Computed values

## orthorhombic TiPtSi in Pnma, no. 62, -2.4% biaxial strain in the (100) plane
r2SCAN results
cell volume per atom: 14.4 Å³ per atom